Calculated properties

HSE06 predicts that CaZn<sub>2</sub>Sb<sub>2</sub> in #164 has an E<sub>form</sub> of -0.56 eV per atom.
r2SCAN predicts that MgTiV<sub>2</sub>N<sub>4</sub> in #51 has a bulk modulus of 287 GPa.
PBEsol predicts that LiCo2H2 in P-3m1 (remark: the magnetic order is undecided) has a highest magnetic moment on any atom of 0.94 Bohr magnetons, a magnetization of 0.00 T, a Fermi-level spin polarization magnitude of 0.0 % and a min(E<sub>non</sub>-FM) − E<sub>FM</sub> of -2 meV per magnetic atom.
r2SCAN+rVV10 gives BaZnBr<sub>4</sub> in #121 a volumetric mass density of 4.29 g/cm³, a decomposition energy ΔE<sub>d</sub> (compound minus competing phases) of 22 meV/atom and a cohesion energy of 3.40 eV per atom.